Computed values

We ran r²SCAN on the monoclinic GaCu$_2$S$_3$ (31-1) surface (space group Cc) (remark: on the second side of (31−1), nearest to Ga and S) and found that its r2SCAN H$_2$O* dissociation barrier is 0.55 eV, its r2SCAN transition-state energy for H$_2$O dissociation is -0.39 eV and its final-state energy for H$_2$O dissociation onto adjacent sites (r2SCAN) is -0.59 eV.
When orthorhombic YCaSiO$_3$N (space group Pnma) is calculated with r²SCAN, the modulus of rigidity (G) is 58 GPa and the elastic modulus (E) is 146 GPa.
When orthorhombic PbTi$_2$B (space group Cmcm) is calculated with r²SCAN, the net magnetic moment μ is 0.00 μB per atom.
We ran r²SCAN on orthorhombic GaCo$_3$Ta$_3$SiAs (space group C222$_1$) and found that its formation energy from the elements is -0.51 eV atom⁻¹.
We ran HSE on monoclinic Ga$_4$Sc$_2$O$_9$ (space group C2/m) and found that its HSE06 conduction-band complexity factor is 1.1, its m$_e$* (HSE06, lightest direction) is 0.34 m_e, its effective mass m* of electrons along the axis of largest mass from the HSE06 hybrid functional is 1.45 m_e, its minimum same-k energy spacing from the lowest conduction band to the next near the conduction band minimum in HSE06 is 1.02 eV, its assured electron Fermi-surface complexity factor N$_v$*K* at the HSE06 level is 1.1 and its assured electron density-of-states effective mass (HSE06) is 0.50 m_e.
When triclinic Al$_5$Zn$_4$CsTe$_{12}$ (space group P1) is calculated with HSE, the calculated smallest valence-to-conduction band separation at the same k-point is 2.71 eV and the calculated E$_g$^SOC is 2.47 eV.
When ScH2Br (space group P21/m) is calculated with r²SCAN, the formation energy from the elements is -0.98 eV atom⁻¹.
When the (01-12) surface of ZnHfO3 (space group R3c) is calculated with r²SCAN (remark: may be polar), the surface energy γ is 1.58 J/m².